{"compound": "Cu3AsTe2Se2", "space_group": "C2, No. 5", "system": "+2% axial strain in the [001] direction", "method": "HSE06", "energy relative to the unstrained structure [meV per atom]": 1.335, "uniaxial stress σ (positive in tension) [GPa]": 0.884}